crystal & space group & system & theory & result \\
\hline
Ga2TeS & P3m1, No. 156 & P3m1 order with 17% unlike pairs & HSE06+D3 & density 4.718 g/cm3; average nearest-neighbor distance ⟨dNN⟩ 2.465 angstrom; unit-cell parameter a 3.839 angstrom; lattice parameter c 33.00 angstrom \\
VZr2S3Se3 & R3 & - & r2SCAN+D3(BJ) & density 4.697 g/cm3; average nearest-neighbor distance ⟨dNN⟩ 2.486 angstrom; unit-cell parameter a 6.240 angstrom; lattice parameter c 17.82 angstrom; average of the 6 shortest interatomic distances from the V site 2.482 angstrom \\